According to r2SCAN meta-GGA, the (31-43) twin-matrix interface in HCP rhenium has a shortest Re-Re contact of 2.48 Å.